DFT results

When the H-elimination step cyclo[CH2CH2CHCHCH2CHCHCH]* → cyclo[CH2CHCHCHCH2CHCHCH]* + H* on an Rh(111) slab is calculated with optB88-vdW//rev-vdW-DF2 (remark: not checked against measurements), the energy change of the surface reaction, each species adsorbed on its own is -0.34 eV.
When the reaction Ru(tmm)(CO)3 → Ru(tmm)(CO)2* + CO (Ru(tmm)(CO)3 = tricarbonyl(trimethylenemethane)ruthenium) at a full inhibitor layer of aniline (bound by aniline → C6H6N* + H*; 1.4 per nm²) on dehydrated a-SiO2 (1.4 free OH nm⁻², strained and exposed Si) (1.45 nm² supercell) is calculated with optB88-vdW//r²SCAN+rVV10 (remark: not checked against measurements; one patch of a glass that a learned potential made; the slab has a lower form), the reaction energy before product desorption, relative to the separated reactants is 0.40 eV and the energy of the separated products relative to the separated reactants is 0.58 eV.
We ran RPBE//rev-vdW-DF2 on the reaction N2H4* + Cl* → NH2NH* + HCl* on Mo/N-terminated β-Mo2N(001) (remark: not checked against measurements) and found that its energy change of the surface reaction, each species adsorbed on its own is 1.31 eV.
We ran r²SCAN+rVV10 on the reaction MeSH → CH3S* + H* (MeSH = methanethiol) on clean Mo(110) (1.12 nm² supercell) (remark: not checked against measurements) and found that its reaction energy before product desorption, relative to the separated reactants is -3.54 eV.